At the HSE06 on r2SCAN geometries level, a Ga atom (bonded to 5 O at 1.89 to 2.13 Å) in In-Ga-O in the amorphous phase (In:Ga at. ratio 1:2) (pristine structure from quench run 5) (remark: such values missed their lab check; a learned potential made the glass) shows a ⁷¹Ga quadrupolar coupling constant C_Q of -14.2 MHz.
At the r²SCAN level, a Ga atom (bonded to 4 O; to 5 O without the defect; 2.10 Å from the defect) at an O vacancy (charge +2; the missing O was bonded to 3 Ga; nearest metals Ga at 1.6 Å, Ga at 2.0 Å, Ga at 2.1 Å, Ga at 3.6 Å and Ga at 3.6 Å) in amorphous Ga2O3 (remark: such values missed their lab check; a learned potential made the glass; includes a lasting rearrangement of the glass) shows a ⁷¹Ga quadrupolar coupling constant C_Q of 13.2 MHz and an asymmetry parameter η of the electric field gradient tensor of 0.66.
At the HSE06 on r2SCAN geometries level, a Ga atom (bonded to 4 O at 1.84 to 1.90 Å) in amorphous In-Ga-Zn-O (In:Ga:Zn = 2:3:1) (pristine structure from quench run 5) (remark: such values missed their lab check; a learned potential made the glass) shows a ⁷¹Ga quadrupolar coupling constant C_Q of -15.7 MHz.
At the r²SCAN level, a Ga atom (bonded to 4 O; 3.07 Å from the defect) at an O vacancy (charge 0; the missing O was bonded to 4 Ga; nearest metals Ga at 1.9 Å, Ga at 1.9 Å, Ga at 2.4 Å, Ga at 2.8 Å and Ga at 3.1 Å) in amorphous In-Ga oxide (In:Ga = 1:5) (remark: such values missed their lab check; a learned potential made the glass; includes a lasting rearrangement of the glass; the sign means little, as η is near 1) shows a ⁷¹Ga quadrupolar coupling constant C_Q of 19.6 MHz and an asymmetry parameter η of the electric field gradient tensor of 0.99.
At the HSE06 on r2SCAN geometries level, a Ga atom (bonded to 4 O at 1.85 to 1.89 Å) in amorphous Ga-Zn oxide (Ga:Zn = 2:1) (defect-free, quenched sample 6) (remark: such values missed their lab check; a learned potential made the glass) shows a ⁷¹Ga quadrupolar coupling constant C_Q of 13.0 MHz.
At the HSE06 on r2SCAN geometries level, a Ga atom (bonded to 4 O; 2.68 Å from the defect) at an O vacancy with two H 2.7 and 4.2 Å away (charge +2; as one H on metal and a hydroxyl; the missing O was bonded to 3 Ga; the metals nearest to the vacant site are Ga at 2.0 Å, Ga at 2.1 Å, Ga at 2.4 Å, Ga at 2.8 Å and Ga at 3.4 Å) in amorphous Ga-Zn oxide (Ga:Zn = 5:1) (remark: such values missed their lab check; a learned potential made the glass) shows a ⁷¹Ga quadrupolar coupling constant C_Q of 16.6 MHz.
According to LAK on r2SCAN geometries, a Ga atom (bonded to 5 O; 3.16 Å from the defect) at interstitial H (charge -1; as H on metal; nearest metals Ga at 1.6 Å, Zn at 2.4 Å, Ga at 2.8 Å, Zn at 2.9 Å and Ga at 3.0 Å) in amorphous In-Ga-Zn oxide (In:Ga:Zn = 1:4:1) (remark: such values missed their lab check; a learned potential made the glass; usually not the lowest form at this charge) has a ⁷¹Ga quadrupolar coupling constant C_Q of -19.0 MHz.